| formula | system | theory | remark | Ga 1s binding energy shift in the initial-state approximation, relative to the Ga mean in the pristine film [eV] | Ga 1s binding energy shift in the initial-state approximation, relative to the same atom without the defect [eV] |
|---|---|---|---|---|---|
| amorphous In-Ga-Zn oxide (In:Ga:Zn = 1:4:1) | Ga atom (bonded to 5 O; 3.78 Å from the defect) at an O vacancy (charge 0; the missing O was bonded to 2 Ga and 1 Zn; nearest metals Ga at 1.6 Å, Zn at 1.7 Å, Ga at 2.2 Å, Ga at 2.6 Å and In at 3.3 Å) | r2SCAN | not checked against measurements; a learned potential made the glass; with the core hole its sign may differ | -0.01 | -0.06 |
| amorphous Ga-Zn-O with Ga:Zn = 2:1 | Ga atom (bonded to 4 O; 3.76 Å from the defect) at an O vacancy (charge +2; the missing O was bonded to 2 Ga and 1 Zn; nearest metals Zn at 1.9 Å, Ga at 1.9 Å, Ga at 3.0 Å, Zn at 3.3 Å and Ga at 3.5 Å) | r2SCAN | not checked against measurements; a learned potential made the glass; without the cell's charged background, about 0.2 eV higher per unit of positive charge; with the core hole its sign may differ | 0.03 | -0.03 |
| amorphous InGaZnO4 (cooled at 3 K/ps) | Ga atom (bonded to 5 O; 2.60 Å from the defect) at interstitial H (charge +1; as a hydroxyl; nearest metals Ga at 2.3 Å, Ga at 2.6 Å, In at 2.8 Å, Zn at 2.9 Å and In at 3.0 Å) | r2SCAN | not checked against measurements; a learned potential made the glass; includes a lasting rearrangement of the glass; without the cell's charged background, about 0.2 eV higher per unit of positive charge; with the core hole its sign may differ | -0.41 | -0.29 |
| amorphous In-Ga-O with In:Ga = 3:1 | Ga atom (bonded to 6 O; 2.46 Å from the defect) at interstitial H (charge +1; as a hydroxyl; nearest metals Ga at 2.5 Å, In at 2.5 Å, Ga at 2.7 Å, In at 2.7 Å and Ga at 3.0 Å) | r2SCAN | not checked against measurements; a learned potential made the glass; includes a lasting rearrangement of the glass; without the cell's charged background, about 0.2 eV higher per unit of positive charge; with the core hole its sign may differ | -0.11 | -0.13 |
| In-Ga-Zn oxide (amorphous, 1:2:1 metal atomic ratio) | Ga atom (bonded to 4 O; 3.58 Å from the defect) at an O vacancy with one H 2.3 Å away (charge -1; as H on metal; the missing O was bonded to 1 In, 2 Ga and 1 Zn; the metals nearest to the vacant site are Ga at 1.6 Å, In at 1.7 Å, Ga at 2.5 Å, Zn at 2.6 Å and In at 3.7 Å) | r2SCAN | not checked against measurements; a learned potential made the glass; metals trap two of the electrons, and in HSE06 such forms are almost never as stable as charge +1; without the cell's charged background, about 0.2 eV higher per unit of positive charge; with the core hole its sign may differ | 0.18 | -0.13 |
| amorphous In-Ga oxide (In:Ga = 1:1) | Ga atom (bonded to 4 O; to 5 O without the defect; 2.41 Å from the defect) at an O vacancy (charge +2; the missing O was bonded to 3 In and 1 Ga; nearest metals In at 2.3 Å, Ga at 2.4 Å, In at 2.6 Å, In at 2.8 Å and In at 3.8 Å) | r2SCAN | not checked against measurements; a learned potential made the glass; without the cell's charged background, about 0.2 eV higher per unit of positive charge; with the core hole its sign may differ | 0.18 | 0.13 |
| amorphous In-Ga oxide (In:Ga = 1:2) | Ga atom (bonded to 5 O; 3.36 Å from the defect) (the lower in shift of 2 such) at an O vacancy holding one H (charge -1; as H on metal; the missing O was bonded to 2 In and 2 Ga; nearest metals In at 1.8 Å, Ga at 2.0 Å, In at 2.1 Å, Ga at 2.5 Å and Ga at 3.7 Å) | r2SCAN | not checked against measurements; a learned potential made the glass; metals trap two of the electrons, and in HSE06 such forms are almost never as stable as charge +1; without the cell's charged background, about 0.2 eV higher per unit of positive charge; with the core hole its sign may differ | -0.34 | -0.01 |
| amorphous In-Ga-O with In:Ga = 1:5 | Ga atom (bonded to 5 O; 2.65 Å from the defect) at interstitial H (charge -1; as a hydroxyl; nearest metals Ga at 2.2 Å, Ga at 2.3 Å, Ga at 2.3 Å, Ga at 2.6 Å and Ga at 2.7 Å) | r2SCAN | not checked against measurements; a learned potential made the glass; metals trap two of the electrons, and in HSE06 such forms are almost never as stable as charge +1; includes a lasting rearrangement of the glass; without the cell's charged background, about 0.2 eV higher per unit of positive charge; with the core hole its sign may differ | -0.04 | -0.07 |
| amorphous In-Ga-Zn oxide (In:Ga:Zn = 1:3:6) | Ga atom (bonded to 4 O; 3.26 Å from the defect) at an O vacancy (charge +2; the missing O was bonded to 2 Ga and 2 Zn; nearest metals Zn at 2.1 Å, Ga at 2.5 Å, Zn at 2.5 Å, Ga at 3.3 Å and Ga at 3.3 Å) | r2SCAN | not checked against measurements; a learned potential made the glass; includes a lasting rearrangement of the glass; without the cell's charged background, about 0.2 eV higher per unit of positive charge; with the core hole its sign may differ | 0.20 | -0.31 |
| In-Ga-Zn oxide (amorphous, 2:3:1 metal atomic ratio) | Ga atom (bonded to 5 O; 3.88 Å from the defect) at an O vacancy holding one H (charge +1; as H on metal; the missing O was bonded to 2 In and 2 Ga; nearest metals Ga at 1.9 Å, Ga at 2.2 Å, In at 2.4 Å, In at 2.4 Å and Zn at 3.5 Å) | r2SCAN | not checked against measurements; a learned potential made the glass; without the cell's charged background, about 0.2 eV higher per unit of positive charge; with the core hole its sign may differ | 0.11 | 0.01 |
| amorphous Ga-Zn-O with Ga:Zn = 1:5 | Ga atom (bonded to 4 O; 3.76 Å from the defect) at an O vacancy holding one H (charge +1; as H on metal; the missing O was bonded to 1 Ga and 3 Zn; nearest metals Ga at 1.8 Å, Zn at 2.1 Å, Zn at 2.6 Å, Zn at 2.8 Å and Ga at 3.2 Å) | r2SCAN | not checked against measurements; a learned potential made the glass; without the cell's charged background, about 0.2 eV higher per unit of positive charge; with the core hole its sign may differ | 0.25 | 0.09 |
| amorphous Ga-Zn oxide (Ga:Zn = 5:1) | Ga atom (with a share of the trapped electrons; neighbours O at 1.85, 1.98 and 1.98 Å; nearest metal Ga at 2.53 Å; 1.54 Å from the defect) at an O vacancy with one H 2.0 Å away (charge -1; as H on metal; the missing O was bonded to 3 Ga; the metals nearest to the vacant site are Ga at 1.2 Å, Ga at 1.5 Å, Ga at 2.9 Å, Ga at 3.3 Å and Ga at 3.5 Å) | r2SCAN | not checked against measurements; a learned potential made the glass; metals trap two of the electrons; includes a lasting rearrangement of the glass; without the cell's charged background, about 0.2 eV higher per unit of positive charge; with the core hole its sign may differ | 0.12 | -0.23 |
| amorphous Ga-Zn oxide (Ga:Zn = 1:1) | Ga atom (bonded to 4 O; 3.94 Å from the defect) at an O vacancy holding one H (charge +1; as H on metal; the missing O was bonded to 1 Ga and 3 Zn; nearest metals Zn at 1.9 Å, Zn at 1.9 Å, Ga at 2.0 Å, Zn at 2.4 Å and Zn at 3.7 Å) | r2SCAN | not checked against measurements; a learned potential made the glass; without the cell's charged background, about 0.2 eV higher per unit of positive charge; with the core hole its sign may differ | -0.06 | -0.03 |
| In-Ga-Zn oxide (amorphous, 1:1:4 metal atomic ratio) | Ga atom (bonded to 4 O; 3.97 Å from the defect) (the lower in shift of 2 such) at an O vacancy with one H 4.2 Å away (charge -1; as H on metal; the missing O was bonded to 4 Zn; the metals nearest to the vacant site are Zn at 1.5 Å, Zn at 1.7 Å, In at 2.1 Å, Zn at 2.7 Å and Zn at 3.3 Å) | r2SCAN | not checked against measurements; a learned potential made the glass; it may ionize in a larger cell; metals trap two of the electrons, and in HSE06 such forms are almost never as stable as charge +1; without the cell's charged background, about 0.2 eV higher per unit of positive charge; with the core hole its sign may differ | -0.18 | -0.02 |
| amorphous Ga-Zn oxide (Ga:Zn = 1:2) | Ga atom (bonded to 4 O; 3.65 Å from the defect) at an O vacancy holding one H (charge +1; as H on metal; the missing O was bonded to 1 Ga and 2 Zn; nearest metals Ga at 1.8 Å, Zn at 1.9 Å, Zn at 2.6 Å, Zn at 3.4 Å and Ga at 3.4 Å) | r2SCAN | not checked against measurements; a learned potential made the glass; without the cell's charged background, about 0.2 eV higher per unit of positive charge; with the core hole its sign may differ | 0.27 | 0.10 |
| In-Ga-Zn oxide (amorphous, 1:3:2 metal atomic ratio) | Ga atom (bonded to 5 O; to 4 O without the defect; 3.17 Å from the defect) at an O vacancy (charge +2; the missing O was bonded to 2 Ga and 1 Zn; nearest metals Ga at 1.9 Å, Zn at 2.1 Å, Ga at 2.6 Å, Ga at 3.2 Å and Zn at 3.3 Å) | r2SCAN | not checked against measurements; a learned potential made the glass; without the cell's charged background, about 0.2 eV higher per unit of positive charge; with the core hole its sign may differ | 0.16 | 0.11 |
| amorphous In-Ga-O with In:Ga = 2:1 | Ga atom (bonded to 5 O; 3.89 Å from the defect) at an O vacancy holding one H (charge -1; as H on metal; the missing O was bonded to 4 In; nearest metals In at 2.1 Å, In at 2.2 Å, In at 2.3 Å, In at 2.4 Å and Ga at 2.7 Å) | r2SCAN | not checked against measurements; a learned potential made the glass; it may ionize in a larger cell; metals trap two of the electrons, and in HSE06 such forms are almost never as stable as charge +1; without the cell's charged background, about 0.2 eV higher per unit of positive charge; with the core hole its sign may differ | -0.05 | 0.06 |
| am-Ga₂O₃ | Ga atom (bonded to 5 O; 3.03 Å from the defect) at interstitial H (charge -1; as a hydroxyl; nearest metals Ga at 2.4 Å, Ga at 2.6 Å, Ga at 3.0 Å, Ga at 3.4 Å and Ga at 3.4 Å) | r2SCAN | not checked against measurements; a learned potential made the glass; metals trap two of the electrons; includes a lasting rearrangement of the glass; without the cell's charged background, about 0.2 eV higher per unit of positive charge; with the core hole its sign may differ | -0.16 | 0.12 |
| In-Ga-Zn oxide (amorphous, 3:2:1 metal atomic ratio) | Ga atom (bonded to 4 O; 3.67 Å from the defect) at an O vacancy holding one H (charge -1; as H on metal; the missing O was bonded to 1 In, 1 Ga and 1 Zn; nearest metals In at 1.9 Å, Ga at 2.0 Å, Zn at 2.4 Å, In at 2.5 Å and Ga at 3.0 Å) | r2SCAN | not checked against measurements; a learned potential made the glass; it may ionize in a larger cell; metals trap two of the electrons, and in HSE06 such forms are almost never as stable as charge +1; includes a lasting rearrangement of the glass; without the cell's charged background, about 0.2 eV higher per unit of positive charge; with the core hole its sign may differ | -0.31 | 0.06 |